Calculated properties

Compound; System; Method; Remark; Result
aqueous cleavage of the Si-O bond of Si(CH3)3-OSi(OH)3 (a cluster model of a silylated oxide or low-k film) by F⁻; associative pathway, 3 additional explicit waters, etchant concentration 1 mol/L; r²SCAN-D4/SMD//B3LYP-D4; "this method missed its lab check; the change with temperature is unreliable"; log10(k_Eyring/s⁻¹) per bond at 80 °C with 1 mol/L etchant -2.0
bare Mo(110); ordered monolayer of the amine C4H11N (R-NH2 → RNH2*, R = butyl), 4.77 molecules per nm², 1 per cell; rev-vdW-DF2; "this kind of calculation missed its lab check; such changes were mostly too negative"; work function shift relative to the uncoated surface -2.64 eV
first intermediate in the aqueous oxidation of the Ge-Si bond of Ge(OSiH3)(SiH3)2-SiH3 (a cluster model of SiGe under its native oxide) by H2O2; "3 further explicit waters, etchant at 1 mol/L, multistep oxidation; at this point: with the bond whole"; B3LYP-D4/C-PCM; -; distance between the central Ge and the leaving Si 2.826 angstrom
rutile MgF2; Zr_Mg center; DD-RSH-CAM; "less sure for a partly filled d or f shell; the host's gap may be too wide"; "(+1/+2) defect level above the top of the valence band 8.44 eV; (+1/+2) defect level below the bottom of the conduction band 5.76 eV; (0/+1) defect level above the top of the valence band 11.09 eV; donor ionization energy (0/+1) 3.12 eV; (-2/0) defect level above the top of the valence band 13.27 eV; (-2/0) defect level below the bottom of the conduction band 0.93 eV"